Computed values

r2SCAN-L gives V<sub>3</sub>Mo<sub>2</sub> (#69) a near-Fermi-level density of states (DOS, window half-width ≈ 0.4 eV) of 1.121 states/eV per atom.
optPBE-vdW predicts that CaSrF<sub>2</sub> (#12) has a near-Fermi-level density of states (DOS, window half-width ≈ 0.4 eV) of 0.461 states/eV per atom.
HSE06 predicts that La<sub>2</sub>YFe<sub>2</sub>RuSi<sub>6</sub> (#12) has a near-Fermi-level density of states (DOS, window half-width ≈ 0.4 eV) of 0.527 states/eV per atom, a frequency of the highest optical mode at Γ in the computed cell of 427.6 cm-1 and an energy relative to the composition-weighted average of La<sub>2</sub>YFe<sub>3</sub>Si<sub>6</sub> and La<sub>2</sub>YRu<sub>3</sub>Si<sub>6</sub> in their C2/m forms of 1.834 meV/atom.
optB88-vdW gives Sr<sub>4</sub>Sc<sub>4</sub>In<sub>3</sub>Ga (#107) (uniaxial strain ε = -1% along [110]) a near-Fermi-level density of states (DOS, window half-width ≈ 0.4 eV) of 0.766 states/eV per atom.
r2SCAN-L predicts that TaNbV (Imma) has a near-Fermi-level density of states (DOS, window half-width ≈ 0.4 eV) of 1.129 states/eV per atom and an energy relative to the composition-weighted average of TaV<sub>2</sub> and TaNb<sub>2</sub> in their Fd-3m forms of 27.29 meV/atom.
PBEsol gives NbMoNi<sub>4</sub>Si<sub>6</sub> (#6) (remark: doubtful: it relaxed to a cell whose proportions differ from the given one's by over 8%) a near-Fermi-level density of states (DOS, window half-width ≈ 0.4 eV) of 0.402 states/eV per atom, a Voigt–Reuss–Hill shear modulus of 81.03 GPa, an aggregate Young's modulus Y (VRH) of 211.2 GPa, a frequency of the highest optical mode at Γ in the computed cell of 393.6 cm-1, an energy relative to the composition-weighted average of MoNi<sub>2</sub>Si<sub>3</sub> and NbNi<sub>2</sub>Si<sub>3</sub> in their R3m forms of -3.520 meV/atom and a Poisson's ratio (Voigt–Reuss–Hill average) of 0.303.
r²SCAN predicts that In3N2As (Cm) has a near-Fermi-level density of states (DOS, window half-width ≈ 0.4 eV) of 0.068 states/eV per atom.
HSE06 predicts that Ca<sub>2</sub>PtGaO<sub>6</sub> (#148) has a near-Fermi-level density of states (DOS, window half-width ≈ 0.4 eV) of 0.321 states/eV per atom, a Voigt–Reuss–Hill shear modulus of 42.00 GPa, an aggregate Young's modulus Y (VRH) of 116.9 GPa, a frequency of the highest optical mode at Γ in the computed cell of 764.5 cm-1, a Poisson's ratio (Voigt–Reuss–Hill average) of 0.392 and a polycrystalline longitudinal elastic wave velocity v<sub>l</sub> of 6.029 km s⁻¹.
r²SCAN gives AuZnAl4 (I41/amd) a near-Fermi-level density of states (DOS, window half-width ≈ 0.4 eV) of 0.211 states/eV per atom.
r2SCAN+SOC gives Sc4BiSb3Se4 (I4mm) a near-Fermi-level density of states (DOS, window half-width ≈ 0.4 eV) of 0.451 states/eV per atom.
LAK predicts that SnGe<sub>7</sub>C<sub>4</sub> (#156) (uniaxial strain ε = +0.5% along [11-20]) has a near-Fermi-level density of states (DOS, window half-width ≈ 0.4 eV) of 0.126 states/eV per atom.
WC gives CdSnBi<sub>2</sub> (#122) a near-Fermi-level density of states (DOS, window half-width ≈ 0.4 eV) of 0.172 states/eV per atom.
PBEsol predicts that A15 Mo3Ga (Pm-3n) has a near-Fermi-level density of states (DOS, window half-width ≈ 0.4 eV) of 0.430 states/eV per atom, a Voigt–Reuss–Hill shear modulus of 127.5 GPa, an aggregate Young's modulus Y (VRH) of 326.8 GPa, an elastic stiffness coefficient c<sub>11</sub> of 462.5 GPa, an elastic stiffness coefficient c<sub>12</sub> of 142.9 GPa and an elastic stiffness coefficient c<sub>44</sub> of 109.6 GPa.
AM05 predicts that V<sub>6</sub>Mo<sub>3</sub>MnCr<sub>2</sub> (#65) (+2.4% [010] uniaxial strain, lateral dimensions fixed) has a near-Fermi-level density of states (DOS, window half-width ≈ 0.4 eV) of 0.828 states/eV per atom.
HSE06 gives Ga<sub>2</sub>Al<sub>3</sub>O<sub>8</sub> (#12) a near-Fermi-level density of states (DOS, window half-width ≈ 0.4 eV) of 0.285 states/eV per atom.
PBEsol gives La<sub>4</sub>Pd<sub>3</sub>O<sub>8</sub> (#139) (+1.6% equibiaxial strain in (001), other strain components zero) a near-Fermi-level density of states (DOS, window half-width ≈ 0.4 eV) of 0.155 states/eV per atom, an energy relative to the unstrained structure of 9.976 meV/atom and an average in-plane normal stress (+ tensile, − compressive) of 6.733 GPa.
LDA predicts that Pd5In (P2/m) has a near-Fermi-level density of states (DOS, window half-width ≈ 0.4 eV) of 0.908 states/eV per atom.
rSCAN gives Ti3Ta3C4Si2 (P3m1) a near-Fermi-level density of states (DOS, window half-width ≈ 0.4 eV) of 0.349 states/eV per atom.
r²SCAN gives Y4Te3Se5 (Fmm2) a near-Fermi-level density of states (DOS, window half-width ≈ 0.4 eV) of 0.156 states/eV per atom and a frequency of the highest optical mode at Γ in the computed cell of 192.0 cm-1.
HISS predicts that Mg<sub>8</sub>Cu<sub>2</sub>AlZn (#89) has a near-Fermi-level density of states (DOS, window half-width ≈ 0.4 eV) of 0.303 states/eV per atom and a frequency of the highest optical mode at Γ in the computed cell of 299.9 cm-1.
WC gives Sc<sub>3</sub>RhZn<sub>2</sub> (#123) a near-Fermi-level density of states (DOS, window half-width ≈ 0.4 eV) of 0.720 states/eV per atom.
r²SCAN gives Au<sub>3</sub>O<sub>2</sub> (#166) a near-Fermi-level density of states (DOS, window half-width ≈ 0.4 eV) of 0.406 states/eV per atom.
LDA gives CaRu<sub>2</sub>S<sub>2</sub>O<sub>4</sub> (#5) a near-Fermi-level density of states (DOS, window half-width ≈ 0.4 eV) of 0.715 states/eV per atom and a largest local magnetic moment (spin contribution) of 0.000 Bohr magnetons.
LAK predicts that TiMoGeC3 (P3m1) (on the lattice of TiMoSiC3) has a near-Fermi-level density of states (DOS, window half-width ≈ 0.4 eV) of 0.152 states/eV per atom.
HSE06 gives Sc<sub>3</sub>SnC (#221) a near-Fermi-level density of states (DOS, window half-width ≈ 0.4 eV) of 0.380 states/eV per atom.
HSE06 predicts that Hg<sub>4</sub>SiGe<sub>3</sub>Te<sub>4</sub> (#156) (-2.25% isotropic strain within the (0001) plane) has a near-Fermi-level density of states (DOS, window half-width ≈ 0.4 eV) of 0.155 states/eV per atom and an average in-plane normal stress (+ tensile, − compressive) of -0.647 GPa.
r²SCAN gives In<sub>3</sub>Al<sub>3</sub>P<sub>5</sub>Bi (#156) a near-Fermi-level density of states (DOS, window half-width ≈ 0.4 eV) of 0.131 states/eV per atom.
BLYP gives HfNb<sub>3</sub>PtIn (#1) a near-Fermi-level density of states (DOS, window half-width ≈ 0.4 eV) of 0.815 states/eV per atom.
LDA (VWN) predicts that AuSn (#225) (remark: doubtful) has a near-Fermi-level density of states (DOS, window half-width ≈ 0.4 eV) of 0.515 states/eV per atom.
PBEsol+D3(BJ) gives La<sub>4</sub>Al<sub>4</sub>SeS (#12) a near-Fermi-level density of states (DOS, window half-width ≈ 0.4 eV) of 0.430 states/eV per atom.
PBEsol gives Co<sub>2</sub>CuSn (#123) a near-Fermi-level density of states (DOS, window half-width ≈ 0.4 eV) of 1.123 states/eV per atom, a spin polarization near E<sub>F</sub> of -54.15 %, a frequency of the highest optical mode at Γ in the computed cell of 275.6 cm-1 and a largest local magnetic moment (spin contribution) of 0.648 Bohr magnetons.
HISS predicts that Nb6Mo4CoRu (I4/mmm) has a near-Fermi-level density of states (DOS, window half-width ≈ 0.4 eV) of 0.532 states/eV per atom, a spin polarization near E<sub>F</sub> of 21.82 %, a largest local magnetic moment (spin contribution) of 1.848 Bohr magnetons and an energy relative to the composition-weighted average of Nb<sub>3</sub>Mo<sub>2</sub>Co and Nb<sub>3</sub>Mo<sub>2</sub>Ru in their P4/mmm forms of -112.4 meV/atom.